At the rev-vdW-DF2 level, N2H4* → 2 NH2* on Cp-precovered Ru(0001) (1.3 Cp/nm²) (1.59 nm² surface supercell) (remark: this method missed its lab check on clean surfaces' barriers; the clean surface's cell may differ in width) shows a transition-state energy relative to that on the clean surface, both referenced to the gas phase of 0.29 eV. According to r2SCAN+rVV10//rev-vdW-DF2, the reaction Rh(acac)(cod)* → Rh(cyclo[CH2CH2CHCHCH2CHCHCH])(acac)* + H* on Rh(111) precovered with 2.5 CH3 per nm² (1.57 nm² cell, acac: acetylacetonate, cod: 1,5-cyclooctadiene) (remark: the same calculation in rev-vdW-DF2 missed its lab check on clean surfaces' barriers; the search may have missed a lower arrangement of the layer; the slab's lower magnetic state isn't used) has a transition-state energy relative to that on the clean surface, both referenced to the gas phase of 0.55 eV. At the rev-vdW-DF2 level, the reaction SiF4* → SiF3* + F* on Mo(321) precovered with 16.2 Si per nm² (1.11 nm² cell) (remark: this method missed its lab check on clean surfaces' barriers; the clean surface's value is doubtful; it binds differently on the clean surface) shows a transition-state energy relative to that on the clean surface, both referenced to the gas phase of 1.03 eV.